Sn3PtS5Se3 (Pm), Te substituting for S (site 1 of 5), 1 in 10
functional: vdW-DF3-opt2
remark: doubtful: it includes the strain energy of another functional's geometry
substitution energy E_sub: 0.86 eV

AgSe2O5 (#2), Cd_Ag, substituted fraction x = 1/4
functional: PET-OMat-S (machine-learned potential)
remark: doubtful: it includes the strain energy of another functional's geometry
substitution energy E_sub: -2.06 eV

CsCl-type caesium auride, Cu_Au, substituted fraction x = 1/16
functional: rev-vdW-DF2
remark: doubtful: it includes the strain energy of another functional's geometry
substitution energy E_sub: 1.43 eV

Pb4Sn3S6Se (Cm), Au substituting for Pb (site 1 of 4), 1 in 12
functional: optB88-vdW
remark: doubtful
substitution energy E_sub: 2.07 eV

ZrNiCuAl (#164), Cd_Al (next to 6 Ni), substituted fraction x = 1/8
functional: GGA-PBEsol
substitution energy E_sub: 1.54 eV

Ca2RhAl3 (#166), Sr_Ca, substituted fraction x = 1/8
functional: BEEF-vdW
remark: doubtful: it includes the strain energy of another functional's geometry
substitution energy E_sub: 0.49 eV

BaSi2 (barium silicide) (#191), Mg_Si, substituted fraction x = 1/24
functional: r2SCAN meta-GGA
remark: doubtful: the cells may differ in a second way, such as a distortion that only some of them made, so their differences needn't come from the stated change
substitution energy E_sub: -0.30 eV

BaScSi (P4/nmm), Pb substituting for Si, 1 in 8
functional: r2SCAN meta-GGA
substitution energy E_sub: -0.01 eV

ZrSiO4 (I41/amd), As substituting for O, 1 in 32
functional: MACE-MPA-0 (machine-learned potential)
substitution energy E_sub: 7.80 eV

SnSi10C (Pm), P substituting for Si (site 10 of 10), 1 in 40
functional: AM05
remark: doubtful: it includes the strain energy of another functional's geometry
substitution energy E_sub: -0.23 eV

Mg2SiO4 (dimagnesium silicate) (#36), Nb_Mg (4-fold site), substituted fraction x = 1/12
functional: HSE06 hybrid DFT
substitution energy E_sub: 5.11 eV

2H delafossite copper(I) aluminate, Ti_Al, substituted fraction x = 1/18
functional: PET-OMat-S (machine-learned potential)
substitution energy E_sub: 0.85 eV